Simulation summary

## Rb2KCdH5 (I4/mcm, tetragonal)
DFT-r2SCAN results
energy separation ΔE to the next valence band: 0.47 eV

## K2LiAlBi2 (Ibam, orthorhombic)
r2SCAN+rVV10 results
B/G: 1.64
longitudinal wave speed cL: 2.91 km s⁻¹
sound velocity vT (shear mode): 1.69 km s⁻¹
Debye-averaged speed of sound: 1.88 km s⁻¹
Debye characteristic temperature: 177 K
minimal lattice thermal conductivity (k_min): 0.35 W m⁻¹ K⁻¹

## Y2MgCu9 (R-3m, rhombohedral)
DFT-r2SCAN results
product of resistivity and electron mean free path along the least favourable axis: 16.3 ×10⁻¹⁶ Ω m²

## Ca3Au9Sb2 (Immm)
DFT-r2SCAN results
bare plasma frequency ωpl: 3.91 eV
root mean square (RMS) electron velocity on the Fermi surface: 6.78 ×10⁵ m/s
resistivity–mean free path product (ρλ): 23.3 ×10⁻¹⁶ Ω m²
minimum plasma frequency: 3.09 eV
ωp,max: 4.55 eV
product of resistivity and electron mean free path along the most favourable axis: 18.8 ×10⁻¹⁶ Ω m²